r2SCAN + a Boltzmann size-effect model run on YAu2Si2 [I4/mmm], (111) top surface, current in that plane and perpendicular to [1-10], single crystal with fully diffuse surfaces (remark: not checked against measurements; its bulk resistivity comes from a calculation that missed its lab check) finished: film resistivity ρ at t = 5 nm, T = 295 K = 31.7 μΩ·cm, film resistivity ρ at t = 10 nm, T = 295 K = 24.9 μΩ·cm, film resistivity ρ at t = 20 nm, T = 295 K = 21.2 μΩ·cm
RPBE on rescaled rev-vdW-DF2 geometries run on P in place of one Rh atom 0.2 Å below the Al/Rh-terminated RhAl(110) surface, P relaxes off the site (remark: the same calculation in rev-vdW-DF2 missed its lab check on pure metals) finished: substitution energy E_sub with PH3 gas minus 3/2 H2 as the P reservoir and solid Rh as the Rh reservoir = 1.70 eV, segregation energy E_seg with respect to the same type of site at a depth of 4.3 Å (negative if this site is favoured) = -1.88 eV